Simulation summary

crystal	space group	method	remark	heat of formation [eV/atom]
cubic InZnAu	No. 216	HSE06	-	-0.20
hexagonal SnRh3CaGe	No. 187	LDA	doubtful: it includes the strain energy of another functional's geometry	-0.62